formula & symmetry & method & frequency of the lowest Γ-point optical mode (negative values denote imaginary frequencies) [cm⁻¹] \\
\hline
Li$_3$SbS$_3$Te & R3m & DFT (LDA) & 51.17 \\